formula & symmetry & theory & formation energy [eV per atom] \\
\hline
V$_3$Mg$_2$O$_8$ & P31c, trigonal & PBE+U & -2.68 \\